Q: What does HSE06 ΔSCF on HSE06+D3(BJ) geometries give for an O atom (bonded to 2 Hf at 1.98 to 2.00 Å with an angle of 103°; 0.0 Å from the defect's centre; 1.6 Å into the amorphous HfO2 from the interface) at an O dangling bond (backed by two Hf) (charge -1; 1.6 Å into the amorphous HfO2 from the interface) in a stack of amorphous HfO2 on monolayer WSe2 (remark: atoms' shifts narrowly missed their lab check; one small model of the interface)?
A: The EB − ⟨EB⟩ for O 1s (average taken inside the amorphous HfO2 without the defect) is -1.33 eV.

Q: What does LAK ΔSCF on r2SCAN geometries give for an O atom (neighbours Zn at 1.92 Å (which has 4 O), Zn at 2.08 Å (4 O), In at 2.16 Å (5 O), In at 2.28 Å (5 O); 3.24 Å from the defect) at an O vacancy (charge +2; the missing O was bonded to 1 In, 1 Ga and 1 Zn; nearest metals In at 2.6 Å, Zn at 2.7 Å, Zn at 2.8 Å, Ga at 2.9 Å and In at 3.1 Å) in a-InGaZnO4 model prepared by cooling at 270 K/ps (remark: not checked against measurements; a learned potential made the glass; includes a lasting rearrangement of the glass; without the cell's charged background, about 0.2 eV higher per unit of positive charge)?
A: The O 1s core-level binding energy shift relative to the O average in the defect-free film is 0.19 eV.

Task: estimate the r2SCAN ΔSCF on r2SCAN+rVV10 geometries result for an O atom (in Cl2MoO; bonded to Mo, and to 2 Co of the surface) of reacted MoOCl4 (split into Cl2MoO (on Co) and 2 × Cl (on Co)) on bare Co(0001) (coverage 1.19 per nm²) (remark: not checked against measurements; other products may be lower).
Answer: O 1s BE shift (after adding the work function of the surface without adsorbates, reference: O attached to Mo in MoOCl4 vapor) -3.51 eV, initial-state O 1s chemical shift referenced to Mo-bonded O in the free MoOCl4 molecule, after adding the surface's pre-adsorption work function -0.83 eV and O 1s BE shift due to final-state effects, referenced to O bound to Mo in MoOCl4 vapor (WF of the adsorbate-free surface added to the BE) -2.68 eV

Task: estimate the r2SCAN ΔSCF on r2SCAN+rVV10 geometries result for an O atom (in C9H9O3Ru; bonded to C; one of 3 alike) of the adsorbed product of the step Ru(dmbd)(CO)3 → C9H9O3Ru* + H* (Ru(dmbd)(CO)3 dissociates at a C-H bond of one of the diene's methyls; dmbd = 2,3-dimethylbutadiene) on clean Ru(0001) (coverage 0.99 × 10¹⁴ cm⁻²) (remark: not checked against measurements; the product may have lower forms; a charge-transfer final state, so the main line may lie higher).
Answer: O 1s core-level shift relative to O bonded to C in gas-phase Ru(dmbd)(CO)3, with the work function of the adsorbate-free surface added -0.73 eV and final-state (screening) part of the O 1s shift (relative to O bonded to C in gaseous Ru(dmbd)(CO)3, after adding the adsorbate-free surface's work function) -1.93 eV

Q: What does HSE06 ΔSCF on r2SCAN geometries give for an O atom (neighbours Ga at 1.84 Å (which has 3 O), Ga at 1.95 Å (4 O), In at 2.20 Å (6 O); 2.4 Å from the defect) at an O vacancy holding one H (charge +1; as H on metal; the missing O was bonded to 1 In and 2 Ga; nearest metals Ga at 1.8 Å, Ga at 2.2 Å, In at 2.3 Å, In at 3.2 Å and Ga at 3.2 Å) in amorphous In-Ga oxide (In:Ga = 3:1) (remark: not checked against measurements; a learned potential made the glass; without the cell's charged background, about 0.2 eV higher per unit of positive charge)?
A: The O 1s core-level binding energy shift relative to the O average in the defect-free film is 0.59 eV.

Task: estimate the PBEsol ΔSCF on HSE06 geometries result for an O atom (bonded to 1 H at 0.96 Å, 1 Al at 1.88 Å and 1 Ga at 1.97 Å; bonded to the added H; 0.4 Å into the amorphous Al2O3 from the interface) at an O vacancy with added 2 H (charge +2; 0.9 Å into the amorphous InGa3Zn2O8 from the interface) in a stack of a-Al2O3/a-InGa3Zn2O8 stack (remark: atoms' shifts narrowly missed their lab check; one small model of the interface; includes a wider rearrangement of the stack).
Answer: defect-induced shift in the O 1s binding energy of the same atom 1.35 eV, initial-state component of the O 1s CLS vs. the same atom in the defect-free cell 0.67 eV and screening part of the defect-induced O 1s core-level shift (same atom, with vs. without the defect) 0.68 eV

Q: What does r2SCAN ΔSCF on r2SCAN+rVV10 geometries give for an O atom (bonded to O and Si of the surface) of adsorbed atomic O on surface of dried amorphous SiO2, with exposed Si atoms under strain and 1.4 free OH per square nanometre (coverage 0.69 × 10¹⁴ cm⁻²) (remark: not checked against measurements; one small patch, and a learned potential made the glass; the surface is metastable, as it has a lower form; a bond of the surface opens; less sure, as electrons probably drifted into a level that the hole pulls down)?
A: The EB(O 1s) − EB(O 1s of O bonded to 2 H in gas-phase H2O) is -0.49 eV and the final-state component ΔE_final of the O 1s shift from O bonded to 2 H in H2O gas is -2.82 eV.

Task: estimate the HSE06 ΔSCF on r2SCAN geometries result for an O atom (neighbours In at 2.13 Å (which has 6 O), In at 2.18 Å (3 O), In at 2.22 Å (5 O), In at 2.32 Å (5 O); 2.04 Å from the defect) at an O vacancy holding one H (charge -1; as H on metal; the missing O was bonded to 3 In and 1 Zn; nearest metals In at 1.8 Å, In at 2.0 Å, Zn at 2.1 Å, In at 3.2 Å and In at 3.4 Å) in non-crystalline In-Zn oxide of metal composition In:Zn = 2:1 (remark: not checked against measurements; a learned potential made the glass; it may ionize in a larger cell; metals trap two of the electrons, and in HSE06 such forms are almost never as stable as charge +1; includes a lasting rearrangement of the glass; without the cell's charged background, about 0.2 eV higher per unit of positive charge).
Answer: O 1s core-level binding energy shift relative to the O average in the defect-free film -0.28 eV

Q: What does LAK ΔSCF on r2SCAN geometries give for an O atom (neighbours In at 2.10 Å (which has 5 O), In at 2.19 Å (6 O), In at 2.27 Å (6 O), In at 2.33 Å (6 O)) in a-InGaZnO (In:Ga:Zn = 4:1:1) (defect-free, melt-quenched sample 2) (remark: not checked against measurements; a learned potential made the glass)?
A: The O 1s core-level binding energy shift relative to the O average in the defect-free film is -0.10 eV.

Q: What does r2SCAN ΔSCF give for an O atom (neighbours In at 2.06 Å (which has 5 O), In at 2.13 Å (4 O), In at 2.25 Å (6 O), In at 2.38 Å (5 O); 2.56 Å from the defect) at interstitial H (charge -1; as H on metal; nearest metals In at 1.9 Å, In at 2.0 Å, Ga at 3.2 Å, Ga at 3.3 Å and In at 3.3 Å) in a-InGaZnO (In:Ga:Zn = 2:1:1) (remark: not checked against measurements; a learned potential made the glass; usually not the lowest form at this charge; without the cell's charged background, about 0.2 eV higher per unit of positive charge)?
A: The O 1s core-level binding energy shift relative to the O average in the defect-free film is -0.07 eV.

Task: estimate the HSE06 ΔSCF on r2SCAN geometries result for an O atom (of a hydroxyl; neighbours Zn at 2.05 Å (which has 4 O), In at 2.39 Å (4 O), In at 2.64 Å (6 O); H at 0.977 Å; 0.98 Å from the defect) at interstitial H (charge -1; as a hydroxyl; nearest metals Zn at 2.3 Å, Zn at 2.5 Å, In at 2.6 Å, In at 2.6 Å and In at 2.9 Å) in a-InGaZnO (In:Ga:Zn = 3:1:2) (remark: a learned potential made the glass; it may ionize in a larger cell; metals trap two of the electrons, and in HSE06 such forms are almost never as stable as charge +1; without the cell's charged background, about 0.2 eV higher per unit of positive charge).
Answer: O 1s core-level binding energy shift relative to the O average in the defect-free film 0.70 eV

Q: What does HSE06 ΔSCF give for an O atom (bonded to 2 Al at 1.75 to 1.81 Å and 1 Zr at 2.11 Å; 2.2 Å from the defect's centre; 1.2 Å into the amorphous Al2O3 from the interface) at interstitial H (charge -1; 0.1 Å into the amorphous Al2O3 from the interface) in a stack of a-ZrO2/a-Al2O3 stack (remark: atoms' shifts narrowly missed their lab check; one small model of the interface)?
A: The defect-induced shift in the O 1s binding energy of the same atom is -0.72 eV.